Calculated properties

According to DFT (r2SCAN), rhodium at the Σ5 (310)[001] symmetric tilt grain boundary in fcc copper (solute on the Cu site 1.1 Å away from the interface plane, boundary area of 0.81 nm² per solute atom) (remark: this method missed its lab check) has a segregation energy from a substitutional site in bulk Cu (negative if bound) of 0.27 eV.